Computed values

crystal; space group; theory; result
Ca₂Ir₃PtSi₄; P4̄m2, tetragonal; r²SCAN; "⟨q_Bader⟩(Ca) 1.42 e; ⟨q_Bader⟩(Ir) -1.95 e; ⟨q_Bader⟩(Pt) -1.28 e; ⟨q_Bader⟩(Si) 1.07 e"
Li₆NI₂Br; I4/m, tetragonal; r²SCAN; "⟨q_Bader⟩(Li) 0.89 e; ⟨q_Bader⟩(N) -2.49 e; ⟨q_Bader⟩(I) -0.95 e; ⟨q_Bader⟩(Br) -0.95 e"
Mn₂Pd₇Au₂; Imm2, orthorhombic; r²SCAN; "⟨q_Bader⟩(Mn) 0.96 e; ⟨q_Bader⟩(Pd) -0.21 e; ⟨q_Bader⟩(Au) -0.23 e"
HfPtAu; I4mm, tetragonal; r²SCAN; "⟨q_Bader⟩(Hf) 1.95 e; ⟨q_Bader⟩(Pt) -1.11 e; ⟨q_Bader⟩(Au) -0.83 e"
HgSnBi2; R-3m; r2SCAN+rVV10; "⟨q_Bader⟩(Hg) -0.24 e; ⟨q_Bader⟩(Sn) 0.10 e; ⟨q_Bader⟩(Bi) 0.07 e"
Ca₂Rh₂As; Fdd2, orthorhombic; r²SCAN; "⟨q_Bader⟩(Ca) 1.35 e; ⟨q_Bader⟩(Rh) -1.04 e; ⟨q_Bader⟩(As) -0.62 e"
Ti₂V₃Si₄; P2₁/c, monoclinic; r²SCAN; "⟨q_Bader⟩(Ti) 1.32 e; ⟨q_Bader⟩(V) 0.80 e; ⟨q_Bader⟩(Si) -1.26 e"
Ni₆Cu₅In; P2/m, monoclinic; r²SCAN; "⟨q_Bader⟩(Ni) -0.09 e; ⟨q_Bader⟩(Cu) 0.01 e; ⟨q_Bader⟩(In) 0.51 e"
Ru₅Si₃; Pbam, orthorhombic; r²SCAN; "⟨q_Bader⟩(Ru) -0.50 e; ⟨q_Bader⟩(Si) 0.83 e"
La₂RhGe; Amm2, orthorhombic; r²SCAN; "⟨q_Bader⟩(La) 1.30 e; ⟨q_Bader⟩(Rh) -1.34 e; ⟨q_Bader⟩(Ge) -1.27 e"
Zr3Cu2Zn3; P-62m; r²SCAN; "⟨q_Bader⟩(Zr) 1.46 e; ⟨q_Bader⟩(Cu) -1.18 e; ⟨q_Bader⟩(Zn) -0.67 e"
MgIrBr6; C2/m; r2SCAN+rVV10; "⟨q_Bader⟩(Mg) 1.71 e; ⟨q_Bader⟩(Ir) 0.79 e; ⟨q_Bader⟩(Br) -0.42 e"
Y₆Ni₂In; Immm, orthorhombic; r²SCAN; "⟨q_Bader⟩(Y) 1.10 e; ⟨q_Bader⟩(Ni) -2.10 e; ⟨q_Bader⟩(In) -2.38 e"
La4SiBiSe2; P2/m; r2SCAN+rVV10; "⟨q_Bader⟩(La) 1.58 e; ⟨q_Bader⟩(Si) -1.91 e; ⟨q_Bader⟩(Bi) -1.56 e; ⟨q_Bader⟩(Se) -1.42 e"
C₁₆H₁₂Cl₄N₂O₂; C2/c, monoclinic; r2SCAN+rVV10; "⟨q_Bader⟩(C) 0.26 e; ⟨q_Bader⟩(H) 0.16 e; ⟨q_Bader⟩(O) -1.22 e; ⟨q_Bader⟩(N) -1.32 e; ⟨q_Bader⟩(Cl) -0.26 e"
NaCa₃OsO₆; R3̄c, rhombohedral; r²SCAN; "⟨q_Bader⟩(Na) 0.85 e; ⟨q_Bader⟩(Ca) 1.59 e; ⟨q_Bader⟩(Os) 2.21 e; ⟨q_Bader⟩(O) -1.31 e"
C₁₀H₁₂Br₄N₂Pb; C2/m, monoclinic; r2SCAN+rVV10; "⟨q_Bader⟩(N) -1.35 e; ⟨q_Bader⟩(H) 0.17 e; ⟨q_Bader⟩(Pb) 1.20 e; ⟨q_Bader⟩(C) 0.21 e; ⟨q_Bader⟩(Br) -0.67 e"
CoNiSb; P4/nmm; r²SCAN; "⟨q_Bader⟩(Co) 0.21 e; ⟨q_Bader⟩(Ni) -0.18 e; ⟨q_Bader⟩(Sb) -0.02 e"
K2ZnCl4; Pna21; r2SCAN+rVV10; "⟨q_Bader⟩(K) 0.88 e; ⟨q_Bader⟩(Zn) 1.15 e; ⟨q_Bader⟩(Cl) -0.73 e"
FrBa2Zn2F9; R3m; r²SCAN; "⟨q_Bader⟩(Fr) 0.94 e; ⟨q_Bader⟩(Ba) 1.74 e; ⟨q_Bader⟩(Zn) 1.49 e; ⟨q_Bader⟩(F) -0.82 e"
CuBe2F6; C2/c; r2SCAN+U; "⟨q_Bader⟩(Cu) 1.48 e; ⟨q_Bader⟩(Be) 1.79 e; ⟨q_Bader⟩(F) -0.84 e"
NaBiMnSe₃; P2₁/m, monoclinic; r2SCAN+rVV10; "⟨q_Bader⟩(Na) 0.87 e; ⟨q_Bader⟩(Bi) 1.16 e; ⟨q_Bader⟩(Mn) 1.00 e; ⟨q_Bader⟩(Se) -1.01 e"
Rb₂LiHgCl₅; Cmc2₁, orthorhombic; r2SCAN+rVV10; "⟨q_Bader⟩(Rb) 0.86 e; ⟨q_Bader⟩(Li) 0.90 e; ⟨q_Bader⟩(Hg) 0.93 e; ⟨q_Bader⟩(Cl) -0.71 e"
Zr₄SnSb₇; Pm, monoclinic; r²SCAN; "⟨q_Bader⟩(Zr) 1.45 e; ⟨q_Bader⟩(Sn) -0.33 e; ⟨q_Bader⟩(Sb) -0.78 e"
CaRuF5; C2/c; r²SCAN; "⟨q_Bader⟩(Ca) 1.71 e; ⟨q_Bader⟩(Ru) 1.84 e; ⟨q_Bader⟩(F) -0.71 e"
BaGdAuS₃; Cmcm, orthorhombic; r²SCAN; "⟨q_Bader⟩(Ba) 1.50 e; ⟨q_Bader⟩(Gd) 1.92 e; ⟨q_Bader⟩(Au) -0.08 e; ⟨q_Bader⟩(S) -1.11 e"
KLiI₂Br₆; P1, triclinic; r2SCAN+rVV10; "⟨q_Bader⟩(K) 0.86 e; ⟨q_Bader⟩(Li) 0.91 e; ⟨q_Bader⟩(I) 0.52 e; ⟨q_Bader⟩(Br) -0.47 e"
SrAgF₄; C2/m, monoclinic; r²SCAN; "⟨q_Bader⟩(Ag) 1.25 e; ⟨q_Bader⟩(Sr) 1.73 e; ⟨q_Bader⟩(F) -0.75 e"
Tl₂VSe₂F; P2₁/m, monoclinic; r²SCAN; "⟨q_Bader⟩(Tl) 0.68 e; ⟨q_Bader⟩(V) 1.38 e; ⟨q_Bader⟩(Se) -0.96 e; ⟨q_Bader⟩(F) -0.81 e"
Ti₃In; Pm3̄n, cubic; r²SCAN; "⟨q_Bader⟩(Ti) 0.58 e; ⟨q_Bader⟩(In) -1.73 e"
NH₄Au(SCN)₂; C2/c, monoclinic; r2SCAN+rVV10; "⟨q_Bader⟩(Au) 0.17 e; ⟨q_Bader⟩(C) 0.60 e; ⟨q_Bader⟩(N) -1.29 e; ⟨q_Bader⟩(H) 0.50 e; ⟨q_Bader⟩(S) 0.27 e"
K₃Al₂(AsO₄)₃; Pna2₁, orthorhombic; r²SCAN; "⟨q_Bader⟩(K) 0.89 e; ⟨q_Bader⟩(Al) 2.58 e; ⟨q_Bader⟩(As) 2.85 e; ⟨q_Bader⟩(O) -1.37 e"